Calculated properties

Compound, Symmetry, System, Theory, Remark, Result
BaGe6, Cmcm, -, RPBE, -, RPBE adsorption energy of H -0.20 eV; CO adsorption energy (RPBE) -0.26 eV; E_ads(H) − E_ads(CO) (RPBE) 0.06 eV
dolerophanite (Cu2O(SO4)), -, (10-1) surface, RPBE, relaxed again to a c axis 7% longer than its try's, RPBE adsorption energy of H -1.08 eV
Fe2TiAl, Fm-3m, (100) surface, RPBE, -, RPBE adsorption energy of H -0.49 eV; CH3 adsorption energy (RPBE) 0.54 eV; E_ads(H) − E_ads(CH3) (RPBE) -1.04 eV
(711)-oriented Ni5 Pt2 surface, "Cmmm, #65", -, RPBE, -, RPBE adsorption energy of H -0.39 eV
ZrPd8, I4/mmm, (301) surface, RPBE, -, RPBE adsorption energy of H -0.46 eV; CO adsorption energy (RPBE) -1.57 eV; E_ads(H) − E_ads(CO) (RPBE) 1.11 eV
(10-2)-oriented Pd5 Se4 surface, "P21/c, #14", -, RPBE, -, RPBE adsorption energy of H 0.10 eV; RPBE adsorption energy of S 0.03 eV; hydrogen adsorption energy minus sulfur adsorption energy calculated with the RPBE functional 0.07 eV
Lu2Ni2Zn, Immm, "(112) surface, slab: large", RPBE, -, RPBE adsorption energy of H -0.58 eV
(001)-oriented P2 Pd3 Sr1 surface, "C2/m, #12", -, RPBE, -, RPBE adsorption energy of H -0.15 eV
(10-11)-oriented AlB2-type USi2 surface, -, -, RPBE, -, RPBE adsorption energy of H -0.01 eV
(0001)-oriented Co2 Ir1 surface, "P63/mmc, #194", slab: large, RPBE, -, RPBE adsorption energy of H -0.423 eV
(001)-oriented Gd1 Ni1 O2 surface, "P21/m, #11", -, RPBE, -, RPBE adsorption energy of H -0.19 eV; RPBE adsorption energy of O 0.39 eV; hydrogen adsorption energy minus oxygen adsorption energy calculated with the RPBE functional -0.58 eV
(301)-oriented Fe5 Pt4 surface, "I4/mmm, #139", slab: large, RPBE, -, RPBE adsorption energy of H -0.39 eV; RPBE adsorption energy of S -1.58 eV; hydrogen adsorption energy minus sulfur adsorption energy calculated with the RPBE functional 1.20 eV